Computed values

Within r²SCAN, a Sb substitutional on Ru in cubic Ru-Ti compound RuTi (Pm-3m) (rich limits set by the pure elements or spontaneous vacancies, ignoring other compounds) (remark: not checked against measurements) is found to have a solution energy of Sb under Ru-rich conditions, relative to bulk Sb of 2.42 eV and a solution energy of Sb under Ti-rich conditions, relative to bulk Sb of 0.73 eV.

Within ωB97M-V/C-PCM//B3LYP-D4, Si–O bond cleavage in SiF3-OSiH3 (a cluster model of SiO2) by HF in aqueous solution (no further explicit waters, etchant at 1 mol/L, associative path) (remark: this method missed its lab check) is found to have a ΔG‡(25 °C, largest rise from reactants or any earlier minimum) of 105.7 kJ/mol and a per-bond log10 TST rate (rate in s⁻¹) for 1 M etchant at T = 25 °C of -5.7.

Within GGA-PBEsol, the band of the wag of NH2 bonded to two Rh (2 modes per cell) at the reacting site after the step N2H4 → NH2* + NH2* (N2H4 dissociates at its N-N bond) on bare Rh(111) (1.0 nm² cell) (remark: such values missed their lab check in r2SCAN+rVV10; the product may have lower forms) is found to have an intensity-weighted band centre (harmonic) of 707 1/cm.

Within r2SCAN+rVV10//rev-vdW-DF2, an adlayer of dmap on Al-terminated Ni2Al3(10-11) (1.93 nm² cell, dmap: 1-dimethylamino-2-propoxide) (remark: not checked against measurements) is found to have an average formation energy per adsorbate at a coverage of 0.5 nm⁻², relative to gas-phase CH4, H2O, NH3 and H2 of 2.32 eV, an average formation energy per adsorbate at a coverage of 1.0 nm⁻², relative to gas-phase CH4, H2O, NH3 and H2 of 2.39 eV, an average formation energy per adsorbate at a coverage of 1.6 nm⁻², relative to gas-phase CH4, H2O, NH3 and H2 of 2.44 eV, an average formation energy per adsorbate at a coverage of 2.1 nm⁻², relative to gas-phase CH4, H2O, NH3 and H2 of 2.46 eV, an average formation energy per adsorbate at a coverage of 2.6 nm⁻², relative to gas-phase CH4, H2O, NH3 and H2 of 2.76 eV and an average formation energy per adsorbate at a coverage of 4.1 nm⁻², relative to gas-phase CH4, H2O, NH3 and H2 of 3.30 eV.

Within binary-encounter-Bethe (BEB) theory on Hartree-Fock orbitals with an ωB97M-V threshold, gaseous TiCl2(OtBu) (name: (tert-butoxo)dichlorotitanium) (remark: not checked against measurements) is found to have a ⟨σ_ion v⟩ for Maxwellian electrons at kT_e = 2 eV of 3e-16 m³/s, a ⟨σ_ion v⟩ for Maxwellian electrons at kT_e = 3 eV of 2.9e-15 m³/s and a ⟨σ_ion v⟩ for Maxwellian electrons at kT_e = 5 eV of 2.2e-14 m³/s.

Within r2SCAN ΔSCF on r2SCAN+rVV10 geometries, an N atom (in C8H24N4Ta; bonded to 2 C and Ta) of the adsorbed product of the step O-H* + Ta(NMe2)5 → O-Ta(NMe2)4* + HNMe2 on hydroxylated bixbyite In2O3(111), with 3.4 bridging OH per nm² (coverage 0.56 per nm²) (remark: its lab check passed, but had no case like this; the product may have lower forms) is found to have a N 1s BE (vs. E_vac of the adsorbate-free surface, one-point calibration to experiment) of 403.05 eV.

Within HSE06 on r2SCAN+rVV10 geometries, a Pca2_1 HfO2 (010) slab in vacuum (6 cation layers) (polar axis c, with 2 HF taken up on each face per 26 Å² cell) (remark: not checked against measurements; the bare film is only metastable; sensitive to the arrangement of H) is found to have an ionisation energy change ΔIE from the bare film (bulk band-edge reference, two-face average) of 0.23 eV.

interstitial H near the interface of HfO2/SiO2 on Si(001) (1.3 Å into the amorphous SiO2 from interface 1, the upper (001) face of Si against SiO2, bonded to 1 Si at charge +1, bonded to 1 Si at charge -1) was studied in HISS (remark: one site in one model; a metastable level in HSE06; its rebonding leaves an atom further out short of a bond; not converged with the cell's size; the same calculation in HSE06 missed its lab check), where its Et − Ev (+1/0), Si equals 0.41 eV.

Within TASK, an O vacancy with added 2 F near the interface of amorphous La2O3 on amorphous SiO2 (1.8 Å into the amorphous La2O3 from interface 1) (remark: one site in one model; a metastable level in HSE06; includes a wider rearrangement of the stack; involves a charge at which the stack's own anions bond to each other; the same calculation in HSE06 missed its lab check) is found to have a (+2/+1) charge transition level above the VBM of amorphous La2O3 of 1.10 eV.

A surface W atom (bonded to 10 W, and to Cl and Al of the adsorbate; 0.1 Å above the adsorbate-free surface's top heavy atom) beside the adsorbed product of the step AlCl3 → AlCl2* + Cl* on clean W(110) surface (coverage 0.88 per nm²) was studied in PBEsol ΔSCF on r2SCAN+rVV10 geometries (remark: its lab check passed, but had no case like this; the product may have lower forms), where its BE(W 4f7/2) relative to the Fermi edge with single-line experimental calibration equals 31.35 eV and its EB(W 4f7/2) − EB(substrate W 4f7/2) equals -0.04 eV.

An O atom (bonded to 1 In, 1 Ga and 1 Zn; 2.98 Å from the defect) at interstitial H (charge -1; as H on metal; nearest metals Ga at 1.5 Å, Ga at 2.6 Å, Ga at 2.6 Å, In at 2.9 Å and Zn at 3.2 Å) in amorphous In-Ga-Zn oxide (In:Ga:Zn = 1:4:1) was studied in r²SCAN (remark: not checked against measurements; a learned potential made the glass; usually not the lowest form at this charge; includes a lasting rearrangement of the glass; without the cell's charged background, about 0.2 eV higher per unit of positive charge; with the core hole its sign may differ), where its O 1s binding energy shift in the initial-state approximation, relative to the O mean in the pristine film equals -0.29 eV and its change in the atom's initial-state O 1s binding energy on introducing the defect equals -0.13 eV.

Within HSE, a pair made of a Be substitutional on Ga and an O substitutional on N in wurtzite gallium nitride (P6_3mc) (in its lowest form at each charge) (remark: not checked against measurements) is found to have an algebraically smallest eigenvalue of Pij, the elastic dipole tensor, in the 0 charge state (positive if the crystal expands) of -9.5 eV, a second-largest principal component of the elastic dipole tensor for charge state 0 (positive if the defect expands the lattice) of -9.5 eV and a P1 in the 0 charge state (elastic dipole principal values ordered P1 ≥ P2 ≥ P3, positive for dilatation of the crystal) of -3.0 eV.